compound & symmetry & system & functional & atomic volume [Å^3/atom] \\
\hline
As1 Au5 Ni1 & P4/mmm, No. 123 & - & vdW-DF3-opt1 & 17.5 \\
B3 Zr2 & Cmcm, No. 63 & +1% uniaxial strain parallel to [001] & PET-OMAD-S (machine-learned potential) & 11.3 \\
CuInSn & R3m & - & r2SCAN & 21.5 \\
Mo2 Pt2 S5 Te3 & P3m1, No. 156 & - & HSE06+D3(BJ) & 19.2 \\